Computed values

Q: What does LAK ΔSCF on r2SCAN geometries give for a metal with a share of the trapped electrons at an O vacancy holding one H (charge -1; with two electrons trapped on metals) in a-InGaZnO4 (cooling rate 270 K/ps) (remark: not checked against measurements; a learned potential made the glass; most sites may ionize in a larger cell; some sites include a lasting rearrangement of the glass; most sites are probably less stable than at charge +1)?
A: The scatter (1σ) of the core-level Ga 2p binding-energy shift (over 4 sites where that is Ga) is 0.12 eV.

Task: estimate the r2SCAN ΔSCF result for a metal with a share of the trapped electrons at interstitial H (charge -1; with two electrons trapped on metals) in amorphous oxide of In and Ga in the atomic ratio 1:5 (remark: not checked against measurements; a learned potential made the glass; some sites include a lasting rearrangement of the glass; most sites are probably less stable than at charge +1).
Answer: scatter (1σ) of the core-level Ga 2p binding-energy shift (over 5 sites where that is Ga) 0.15 eV and scatter (1σ) of the core-level In 3d binding-energy shift (over 8 sites where that is In) 0.17 eV